RbNiPdF₆ in C2, monoclinic by r2SCAN+U -> mean electron mass 27.00 m_e
Rb2GeSi3O9 in P63/m by DFT-r2SCAN -> mean electron mass 0.46 m_e
Zn₄B₆O₁₂Te in I-43m, cubic by DFT-r2SCAN -> mean electron mass 0.45 m_e
SrYSe₂F in P4/nmm, tetragonal by DFT-r2SCAN -> mean electron mass 0.39 m_e
C₁₁H₁₁NO₃ in P-1, triclinic by r2SCAN+rVV10 -> mean electron mass 3.40 m_e
TlAuCl₂ in R-3m, rhombohedral by r2SCAN+rVV10 -> mean electron mass 0.64 m_e
InTaOBr₂Cl₂ in C2, monoclinic by r2SCAN+rVV10 -> mean electron mass 0.84 m_e
SrFe₂F₆ in C2/m, monoclinic by r2SCAN+U -> mean electron mass 0.54 m_e
ZrCl4 in P2/c by r2SCAN+rVV10 -> mean electron mass 4.50 m_e
Cs2CdV2O6Cl2 in Cm by DFT-r2SCAN -> mean electron mass 13.00 m_e
NaCoAsCl6 in P312 by r2SCAN+U -> mean electron mass 25.00 m_e
FeScF6 in R-3 by r2SCAN+U -> mean electron mass 39.00 m_e